Formula  Case  Theory  Remark  QCC C_Q for In-115 [MHz]
amorphous InGaZnO4 generated with a cooling rate of 270 K/ps  In atom (bonded to 6 O; 3.92 Å from the defect) at interstitial H (charge -1; as a hydroxyl; nearest metals Zn at 2.2 Å, Zn at 2.3 Å, In at 2.5 Å, In at 2.6 Å and In at 2.7 Å)  HSE06 on r2SCAN geometries  such values missed their lab check, which had only other elements; a learned potential made the glass; metals trap two of the electrons, and in HSE06 such forms are almost never as stable as charge +1; includes a lasting rearrangement of the glass  -184